DFT results

Within PBEsol ΔSCF on r2SCAN+rVV10 geometries, an F atom (bonded to H, and to Al of the surface) of intact adsorbed HF on F/AlN(0001) at θ = 0.75 F per surface Al (surface coverage 1.00 nm⁻²) (remark: its lab check passed, but had no case like this; the slab has an unscreened polarization field; partly dissociated, with a bond stretched by over 18%; the slab's own field lowers the top's lines by roughly 0.55 eV against the substrate's; a bond of the surface opens) is found to have a F 1s core-level binding energy (CLBE, from the surface's pre-adsorption vacuum level, aligned to one measured peak) of 692.90 eV.
Sr-doped ferroelectric HfO2 (Pca21, 6.25% cation substitution, 3.12% of O sites vacant for charge compensation) with dopants filling adjacent (001) cation planes one after another (stress-free Hf30Sr2O62 supercell, uniform polarization switching with interchange of the polar and nonpolar layers) was studied in r2SCAN+rVV10 (remark: not checked against measurements), where its polarization switching barrier equals 97.9 meV per formula unit, its energy offset of the reversed-polarization state from the starting state, without dopant migration equals 59.2 meV per formula unit and its Ps = ΔP/2 along the c axis equals 46.6 μC/cm2.
a zb-AlN supercell whose cation sublattice is 4.17% silicon and whose anion sublattice is 4.17% carbon (zero external stress, random alloy modelled by one Al46Si2C2N46 SQS) was studied in r²SCAN (remark: not checked against measurements), where its total energy relative to the wurtzite structure equals 47.2 meV per formula unit.
the silicon nitride wet-etch step in which aqueous H3O⁺ breaks the Si-N bond of the model cluster Si(NHSiH3)(OH)2-NHSiH3 by acid hydrolysis (3 extra explicit H2O, [etchant] = 1 M, associative pathway) was studied in PBE0-D3(BJ)/SMD//B3LYP-D4 (remark: this method missed its lab check; ωB97M-V's Si-N barriers are far below those from measured etch rates), where its log10(k_Eyring/s⁻¹) per bond at 25 °C with 1 mol/L etchant equals 4.3.
Within r²SCAN, an O atom (bonded to 1 In and 2 Ga; 2.94 Å from the defect) at interstitial H (charge +1; as a hydroxyl; nearest metals Ga at 2.4 Å, Zn at 2.5 Å, In at 2.6 Å, In at 2.8 Å and Zn at 3.4 Å) in In-Ga-Zn oxide (amorphous, 1:4:1 metal atomic ratio) (remark: such values missed their lab check; a learned potential made the glass) is found to have a ¹⁷O NMR quadrupolar coupling parameter C_Q of 4.94 MHz and a η (EFG) of 0.38.
Zn2SnO4 (P4122) with Ce on 12.5% of the Zn sites (3.1×10²¹ cm⁻³) (periodic array of neutral dopants, site beside 4 O, at the undoped r2SCAN lattice, no spin-orbit coupling) was studied in LAK on r2SCAN geometries (remark: not checked against measurements; one dopant per cell can't show mixed charge states), where its number of conduction-band electrons per donor equals 1.
an unsupported (010) nanosheet comprising 6 cationic layers of orthorhombic Pca21-Hf0.5Zr0.5O2 (P ∥ c, alt. Hf/Zr planes, O swapped for 2 F on both sides, 1× per side per 27 Å²) was studied in r2SCAN+rVV10 (remark: not checked against measurements; the bare film is only metastable), where its oxygen-to-fluorine substitution energy of the bare film per O replaced by 2 F (reactant HF, byproduct H2O, negative if favorable) equals -2.735 eV and its change in ionization potential relative to the bare film (from the bulk VBM, averaged over both surfaces) equals 1.19 eV.
the gas-phase protolysis Cu(dmap)2 + HN(CH3)2 → Cu(N(CH3)2)(dmap) + Hdmap (Hdmap: 1-dimethylamino-2-propanol, dmap: 1-dimethylamino-2-propoxide) was studied in PBE0-D3(BJ)//ωB97X-D3(BJ) (remark: the same calculation in ωB97M-V missed its lab check on activation energies; the saddle lies below the separated products), where its ΔH‡(298 K) relative to separated reactants on the doublet surface equals 34.0 kJ mol⁻¹.
Al(CH3)Cl(a) → AlCl(a) + CH3(a) at the Al-terminated Ni2Al3(10-11) surface was studied in r2SCAN+rVV10//rev-vdW-DF2 (remark: this method puts whole depositions too far uphill), where its ΔE_rxn (species adsorbed separately) equals -0.40 eV.
Within RPBE on r2SCAN+rVV10 geometries, one Sn adatom on free-standing monolayer 1H-MoS2 with one Mo replaced by Re (remark: the same calculation in r2SCAN+rVV10 missed its lab check; a lower state that displaces an atom of the sheet isn't counted) is found to have an E_bind at the most favourable binding site, free-atom reference, positive when bound of 0.71 eV and a ΔE at the most stable site, relative to an adatom on the defect-free sheet of -0.07 eV.
An H atom (of a hydroxyl; nearest O at 0.979 and 2.02 Å; its O has Ga at 2.21 Å (which has 5 O), In at 2.22 Å (5 O), In at 2.32 Å (5 O)) at an O vacancy holding two H (charge +2; as one H on metal and a hydroxyl; the missing O was bonded to 3 In; nearest metals In at 2.1 Å, In at 2.1 Å, In at 2.2 Å, In at 3.0 Å and In at 3.5 Å) in amorphous In-Ga-Zn oxide (In:Ga:Zn = 4:1:1) was studied in r²SCAN (remark: such values missed their lab check, which had only other elements; a learned potential made the glass; the structure isn't a minimum in HSE06), where its electric quadrupole coupling constant C_Q of the ²H nucleus equals 0.257 MHz and its η (EFG) equals 0.06.
Within r²SCAN, an Au_Mg center in ordered Mg0.5Zn0.5O [Pmc21] (ordered phase of the alloy) is found to have a shortest Au–O bond length, q = +2 of 2.01 Å, a displacement of Au from the lattice site in charge state +2 of 0.43 Å, a shortest Au–O bond length, q = 0 of 2.05 Å, a displacement of Au from the lattice site in charge state 0 of 0.60 Å, a shortest Au–O bond length, q = -1 of 2.06 Å and a displacement of Au from the lattice site in charge state -1 of 0.78 Å.
The Ga_Zn-N_O associate in zincite (ZnO) (charge +1, spin 1/2, about Cs symmetry, nucleus: O with 4 Zn at 1.93 to 2.00 Å, 3.31 Å from the atom with the most spin, mean of 2 alike) was studied in DD-PBE0 on HSE06 geometries, where its ¹⁷O A_iso equals -1.20 MHz, its electron–nuclear dipolar coupling constant T for ¹⁷O (A∥ = A_iso + 2T) equals -3.82 MHz, its ¹⁷O quadrupole coupling constant equals -0.58 MHz and its net unpaired spin inside the atomic Voronoi polyhedron equals 0.019 electrons.
Within r²SCAN, a Sn_Si center in Si2CN4 [Aea2] is found to have a Bader charge of the Sn atom in charge state 0 of 2.25 e and a Bader charge of the Sn atom in charge state -2 of 1.29 e.
Within rev-vdW-DF2, subsurface interstitial N under the Si/Ti-terminated Ti5Si3(0001) surface (the most weakly bound atom of an adsorbed layer of 10.4 N atoms/nm² (5 per cell), with the others left on the surface, most stable site 2.15 to 4.3 Å deep) (remark: metastable, as a structure with one of the layer's atoms under the surface lies lower) is found to have a maximum displacement of a substrate atom due to all N atoms in the supercell of 0.95 Å and a lattice distortion energy of the host per cell, induced by all N atoms together of 2.08 eV.
Within ωB97M-V/C-PCM//B3LYP-D4, the Sn(OH)3-NHSn(OH)3 + OH⁻ reaction in water (Sn–N cleavage, cluster model of an oxidized Sn nitride surface) (hydrolytic pathway, 1 M etchant, 3 added explicit waters) (remark: this method missed its lab check; the metal has fewer neighbors than in many solids, so may react far more easily than its film; the metal may hold too few waters; ωB97M-V's barriers on metals are below measured ones; forms with a further bridge, which can be much lower, were left out) is found to have a largest free energy barrier at 25 °C measured from the reactants or any preceding minimum of 59.9 kJ mol⁻¹ and a log10(k_Eyring/s⁻¹) per bond at 25 °C with 1 mol/L etchant of 2.3.
Within HSE06, oxygen vacancy near the a-HfO2/a-Al2O3 interface (in the amorphous Al2O3, 0.1 Å away from interface 1) (remark: one site in one model; shallow levels aren't counted; the defect moves or rebonds away from this site; a lower structure may be missing) is found to have a stable charge state at the VBM of amorphous HfO2 of 2 e and a stable defect charge for the Fermi level at the bottom of the conduction band of amorphous HfO2 of -2 e.
gaseous LaH(tBu)2 (name: bis(tert-butyl)hydridolanthanum) was studied in ωB97X-D3(BJ), where its zero-point vibrational energy equals 6.604 eV.
Within RPBE//rev-vdW-DF2, the reaction BH3* + I* → BH2* + HI* on Mo(321) precovered with 6.3 I per nm² (supercell area of 1.11 nm²) (remark: an adsorbed state may be short-lived; the barrier may be too high, as the path starts above the reactants' lowest state; the layer rearranges into a higher form than its reference, and a lower one may exist) is found to have a reverse barrier referenced to the products adsorbed separately of 0.90 eV.
The Mg_Al-Si_Al associate in rhombohedral perovskite AlLaO3 (ground-state structure at each charge state q) was studied in HSEsol (remark: rough, as the host's stress is far from linear; not checked against measurements), where its relaxation volume at charge +1, Fermi level at the top of the valence band equals 2.7 Å3 and its relaxation volume in charge state +1 with the Fermi level at the conduction band minimum equals 0.9 Å3.
Within r²SCAN, Ru [Fm-3m] (under a constant hydrostatic pressure of 8 GPa, in tension along [111], other stresses relaxed, stress and strain counted from the hydrostatic state) (remark: not checked against measurements; approximate; only a few wavevectors were tested) is found to have a Cauchy stress at the first lattice instability (soft-phonon type) of 24.9 GPa and an engineering strain at which the crystal first becomes unstable in tension of 4.3 %.
A surface Hf atom (bonded to 6 O, and to F of the adsorbate; 1.2 Å below the adsorbate-free surface's top heavy atom) beside intact adsorbed hexafluoroacetylacetone (enol) on hydroxylated monoclinic HfO2(001), with 7.6 bridging OH per nm² (coverage 0.95 per nm²) was studied in r2SCAN ΔSCF on r2SCAN+rVV10 geometries (remark: its lab check passed, but had no case like this; its calibration, in a metal, may not carry over; at best metastable, as a reacted form is lower; less sure for a transition metal in a compound), where its Hf 4f7/2 core-level binding energy (CLBE, from the surface's pre-adsorption vacuum level, aligned to one measured peak) equals 21.91 eV.
An Al atom (bonded to 3 C, and to O of the surface) of intact adsorbed AlEt3 on β-Si3N4(0001) surface with 6.0 OH and 6.0 NH groups per nm² (surface coverage 0.67 nm⁻²) was studied in HSE06 ΔSCF on r2SCAN+rVV10 geometries (remark: its lab check passed, but had no case like this; the surface is metastable, as it has a lower form; its calibration, in a metal, may not carry over), where its Al 2p3/2 core-level binding energy (CLBE, from the surface's pre-adsorption vacuum level, aligned to one measured peak) equals 77.44 eV.
SiH3N(CH3)2* → N(CH3)2* + SiH3* on PF3-precovered (2.6 nm⁻²) Ni/Si-terminated NiSi(111) (supercell area of 1.16 nm²) was studied in rev-vdW-DF2 (remark: the saddle has no imaginary mode on a rigid slab; the layer rearranges into a higher form than its reference, and a lower one may exist), where its breaking N-Si bond distance at the TS equals 2.83 Å, its net atomic Bader charges summed over the adsorbate in the transition state equals -0.69 e and its ZPE correction to the forward barrier equals -0.05 eV.